Calculations on tetragonal AuAlO2 in I-4m2, no. 119 with r2SCAN meta-GGA (remark: or more) yield a hole mass in the heaviest direction of 50 mₑ.
With DFT-LDA, we obtain for rhombohedral Li3Al2Nb3O12 in R3, no. 146 a volume of 9.6 Å³ per atom.
With r2SCAN meta-GGA, we obtain for monoclinic WB2O6 in C2/c, no. 15 a net magnetic moment of 0.00 μB per atom.
Calculations on SrPtBi in Pnma with r2SCAN with the coupling to phonons yield a Sommerfeld coefficient γ in r2SCAN of 5.26 mJ/(mol K²).
Calculations on orthorhombic Hf3O4F4 in Cmmm, no. 65 with HSE06 hybrid DFT yield a calculated band gap of 6.01 eV.
With r2SCAN+rVV10, we obtain for orthorhombic Sr2AgO3 in Immm, no. 71 a width of the clear window above the lowest plasmon of 0.77 eV, a width of the hyperbolic range of photon energy of 1.85 eV, a chroma C* of 29, a lightness L* of 54, a redness a* of 23 and a yellowness b* of 16.
With HSE06 hybrid DFT, we obtain for KTaSe2 in P63/mmc a calculated band gap of 1.11 eV.
Calculations on LiLuO2 in I41/amd with HSE06 hybrid DFT (remark: without LO-TO splitting) yield a highest zone-center phonon frequency of 532 cm⁻¹.
With r2SCAN meta-GGA, we obtain for KNaRhH5 in Pmm2 a formation energy of -0.33 eV per atom.
Calculations on monoclinic KAsSe2 in C2/c, no. 15 with r2SCAN+rVV10 yield a density of 3.65 g/cm³, an energy above competing phases of 29 meV/atom and a cohesive energy of 3.03 eV/atom.
With r2SCAN meta-GGA, we obtain for FrUTaO6 in P21 (no spin) a shear modulus of 55.6 GPa and a Young's modulus of 138 GPa.
Calculations on α-LiSiON with r2SCAN+rVV10 yield a net magnetic moment of 0.00 μB per atom.
Calculations on rhombohedral Pb3I2Cl4 in R-3m, no. 166 with r2SCAN, of the electrons alone, at long wavelengths yield a birefringence of 0.160 and a refractive index of 2.182.
With r2SCAN meta-GGA, we obtain for columbite-type ZrTi2O6 an electronic permittivity of 5.91, a lowest optical vibration of 85 cm⁻¹, a highest vibration at Γ, with the longitudinal shift of 877 cm⁻¹, a largest principal refractive index of 2.52 and a largest principal Born charge of Zr of 6.24 e.
With r2SCAN+rVV10, we obtain for orthorhombic AlAsSe3 in Cmc21, no. 36 a mean hole mass within the layers of 0.50 mₑ.
Calculations on rhombohedral TlYTe2 in R3m, no. 160 with r2SCAN+rVV10 yield a density of 6.61 g/cm³, an energy above competing phases of 21 meV/atom and a cohesive energy of 4.15 eV/atom. Measurements on TlYTe2 (monoclinic) find a density of 6.7 g/cm³ (X-ray density).
With r2SCAN+rVV10, we obtain for tetragonal Cs3Hg2Cl7 in I4/mmm, no. 139 a volume of 31.9 Å³ per atom.
With rev-vdW-DF2, we obtain for scheelite-type NaIO4 in I41/a a formation energy of -0.71 eV per atom. Experiment gives it a formation enthalpy of -429.3 kJ/mol (298.15 K).
With HSE06 with spin-orbit coupling, we obtain for joséite-B (Bi4Te2S) a band gap by HSE06 with spin-orbit coupling of 0.00 eV.
Calculations on cubic RhIrAl2 in Fm-3m, no. 225 with r2SCAN meta-GGA yield a phonon-limited resistivity at 300 K along the best direction in r2SCAN of 5.07 μΩ cm, a ratio of the highest to the lowest resistivity by direction in r2SCAN of 1, a phonon-limited resistivity at 77 K by Ziman's formula in r2SCAN of 0.64 μΩ cm, a rise of the phonon-limited resistivity with temperature at 300 K in r2SCAN of 0.39 % per K, a Drude lifetime of the electrons at 300 K in r2SCAN of 43.5 fs and a plasma energy in r2SCAN of 4.71 eV.
With r2SCAN+rVV10, we obtain for rhombohedral InHf2N3 in R-3m, no. 166 a density of 10.12 g/cm³, an energy above competing phases of 43 meV/atom, a cohesive energy of 6.56 eV/atom and a states at Fermi level of 0.04 per eV per atom.
With r2SCAN+rVV10, we obtain for tetragonal LiAg2IBr2 in I-4m2, no. 119 a volume of 29.3 Å³ per atom.
With r2SCAN meta-GGA, we obtain for tetragonal VMoPt in P4/mmm, no. 123 a largest atomic moment of 1.85 μB, a magnetisation of 0.39 T, a size of the spin polarisation at Fermi level of 25 % and a lead of parallel spins over the best other order of 11 meV per magnetic atom.
Calculations on hexagonal Hf3Ga in P63/mmc, no. 194 with r2SCAN meta-GGA yield a formation energy of -0.24 eV per atom.